DFT results

Calculations on Ag2PtF6 in R-3 (+1.5% shear strain between [1-100] and [0001]) with PET-MAD-S 1.6 (machine-learned potential) yield an energy relative to the unstrained cell of 0.095 meV/atom and a shear stress of 0.155 GPa.

With r²SCAN+SOC, we obtain for HfMoSi<sub>2</sub>C<sub>4</sub> in P3m1 (+2% equibiaxial strain in (0001)) an energy relative to the unstrained cell of 12.12 meV/atom and a mean in-plane stress, positive in tension of 7.576 GPa.